DFT results

pseudomorphic In0.5Ga0.5P on GaAs(001), mean line of the regular Ga atoms inside the In0.5Ga0.5P in a stack; PBEsol on HSE06 geometries (remark: one small model of the interface; the alloy is an ordered stand-in); standard deviation over atoms of the initial-state Ga 2p shift 0.01 eV
a-HfO2 on a-InGa3Zn2O8, mean line of the regular Ga atoms inside the amorphous InGa3Zn2O8 in a stack; PBEsol on HSE06 geometries (remark: one small model of the interface); standard deviation over atoms of the initial-state Ga 2p shift 0.29 eV